isolated slab with 4 metal-atom layers built from bulk P42/nmc HfO₂ in the (001) orientation, indices referred to a 3.6 × 3.6 × 5.2 Å cell, in-plane lattice parameters optimized, as-cut areas used, clean surfaces
functional: r2SCAN+rVV10
remark: not checked against measurements; the film left that phase as it relaxed, and what it became depends on the search
lower principal in-plane strain from the bulk's lattice (positive if tensile): -7.17 %
higher principal in-plane strain from the bulk's lattice (positive if tensile): 7.81 %
energy gained by relaxing the in-plane lattice: 217.1 meV per cation

isolated slab with 6 metal-atom layers built from bulk P42/nmc ZrO₂ in the (001) orientation, indices referred to a 3.6 × 3.6 × 5.2 Å cell, in-plane lattice parameters optimized, as-cut areas used, clean surfaces
functional: r2SCAN+rVV10
remark: not checked against measurements; the film left that phase as it relaxed, and what it became depends on the search
lower principal in-plane strain from the bulk's lattice (positive if tensile): -5.97 %
higher principal in-plane strain from the bulk's lattice (positive if tensile): 6.95 %
energy gained by relaxing the in-plane lattice: 104.3 meV per cation

free-standing Hf₀.₅Zr₀.₅O₂ slab (parent phase: monoclinic P21/c, orientation: (1̄01), cation layers: 8), Hf/Zr alternating plane by plane, lateral cell relaxed, areas of the unrelaxed cut, unpassivated
functional: r2SCAN+rVV10
remark: not checked against measurements
lower principal in-plane strain from the bulk's lattice (positive if tensile): -1.24 %
higher principal in-plane strain from the bulk's lattice (positive if tensile): 1.83 %
energy gained by relaxing the in-plane lattice: 11.9 meV per cation